Computed values

| crystal | space group | case | theory | remark | result |
|---|---|---|---|---|---|
| AgY3Ca3S8 | R-3m | neutral Ag-on-Y antisite (Ag_Y), 30 atoms per supercell, pure elements as reference | PET-MAD-S 1.6 (machine-learned potential) | - | ΔEf 5.91 eV |
| K4HgP2 | R-3m | (11-20) surface, 11.2 Å film | r2SCAN | - | mean distance to the closest neighbouring atom 2.851 Å; film thickness (nucleus to nucleus) 8.605 Å; shortest interatomic distance 2.392 Å |
| FeGe2 | I4/mcm | Re substituting for Ge, 1 in 16 | r2SCAN | - | unit cell dimension a 5.931 Å; lattice constant c 4.887 Å; average distance from the dopant site to its 15 nearest neighbors 2.855 Å; change in average atomic volume -0.234 % |
| Ga4Ni3CoIr4Fe2Hf2 | Fmm2 | - | PBEsol | - | volume per atom 13.4 Å³/atom |
| AcOBr (actinium oxybromide) | P4/nmm | (101) surface plane, 11.1 Å thick | HSE12s | - | theoretical E_gap 4.05 eV |
| Al6Pd4Ca | P-6m2 | neutral Pd-site vacancy (V_Pd) (9-fold site), 33 atoms per supercell, pure elements as reference | SevenNet-0 (machine-learned potential) | - | ΔEf 2.19 eV |
| ScSbSe | P4/nmm | - | r2SCAN+rVV10 | - | volume per atom 24.0 Å³/atom |
| CuAgLa (110) surface | C2/m | 7.7 Å thick | HSE06 | - | theoretical E_gap 0.00 eV |
| Sr3Zn6Al3Si2Ge | C2 | - | SevenNet-l3i5 (machine-learned potential) | - | formation energy per atom -0.34 eV/atom |
| Fe2Pt3Ni3 | F222 | neutral Pt vacancy (next to 4 Fe, 6 Ni and 2 Pt), 32-atom cell, from the pure elements | PBEsol | doubtful: it relaxed to a cell whose proportions differ from the given one's by over 8% | ΔEf 2.16 eV |
| AlGeSe | C2/m | - | rVV10 | - | B0 36 GPa |
| ordered Cd0.5Zn0.5O (100) surface | Pna21 | 5.9 Å thick | HISS | - | theoretical minimum direct band gap 2.879 eV |